First-principles data

β-Si₃N₄ [P6₃/m], Mg_Si–Hf_Si center, ground-state configuration in each charge state
functional: DD-r2SCAN
remark: the supercell may bias an open shell's anisotropy; not checked against measurements
lowest diagonal component of the elastic dipole tensor in its principal axes, for charge state -1 and a Fermi level at the valence band edge (positive if it swells the crystal): 17.7 eV
intermediate principal component of the defect elastic dipole in charge state -1, Fermi energy at the valence-band maximum, positive for a defect that expands the host: 39.2 eV
maximum principal elastic dipole, charge -1, E_F − E_VBM = 0 (positive for expansion): 41.9 eV

amorphous ternary oxide containing gallium and zinc in a mole ratio of 1 to 1, Ga atom (bonded to 4 O; 3.94 Å from the defect) at an O vacancy holding one H (charge +1; as H on metal; the missing O was bonded to 1 Ga and 3 Zn; nearest metals Zn at 1.9 Å, Zn at 1.9 Å, Ga at 2.0 Å, Zn at 2.4 Å and Zn at 3.7 Å)
functional: DFT-r2SCAN
remark: not checked against measurements; a learned potential made the glass; without the cell's charged background, about 0.2 eV higher per unit of positive charge; with the core hole its sign may differ
Ga 1s binding energy shift without final-state effects, relative to the Ga average in the defect-free film: -0.06 eV
defect-induced initial-state shift in the Ga 1s binding energy of the same atom: -0.03 eV

magnesium zinc selenide (MgZnSe₂) [P4̄m2], Cu_Mg, ordered phase of the alloy
functional: r2SCAN+rVV10
remark: the spin is unsure
number of unpaired electrons in the +1 charge state: 2
number of unpaired electrons in the 0 charge state: 1
number of unpaired electrons in the -1 charge state: 0.0
local magnetic moment on the Cu atom in charge state +1, within its PAW sphere: 0.46 Bohr magnetons
local magnetic moment on the Cu atom in charge state 0, within its PAW sphere: 0.38 Bohr magnetons

oxidation of the Si–Ge bond in the SiGe cluster model Si(OH)₃-GeH₃ by H₂SO₅ in aqueous solution, microsolvated by 3 additional waters, 1 M etchant with its components preassociated, oxidation via a stepwise route
functional: LC-ωPBE-D3(BJ)/SMD//B3LYP-D4
remark: this method missed its lab check; ωB97M-V's barriers for Ge and SiGe are far above those from measured etch rates
largest free energy barrier at 25 °C measured from the reactants or any preceding minimum: 97.9 kJ mol⁻¹
per-bond log10 TST rate (rate in s⁻¹) for 1 M preassociated etchant at T = 25 °C: -4.4